When a surface O atom (bonded to 4 Zn; 1.6 Å below the adsorbate-free surface's top heavy atom) beside intact adsorbed iPrOH on fluorinated w-ZnO(10-10), 11.9 F nm⁻² (surface coverage 0.75 nm⁻²) is calculated with r²SCAN+rVV10 (remark: the surface is metastable, as it has a lower form; a bond of the surface opens), the shortest bond length O-Zn is 1.87 Å and the longest bond length O-Zn is 2.24 Å.